Computed values

According to RPBE//rev-vdW-DF2, the formation of HCO* and OH* from HCOOH* on ruthenium (0001) precovered with CH₂CHCHCH₂ at an areal density of 2.0 × 10¹⁴ cm⁻² (simulation cell of 1.02 nm² in the surface plane) (remark: an adsorbed state may be short-lived) has a reverse barrier referenced to the products adsorbed separately of 0.66 eV.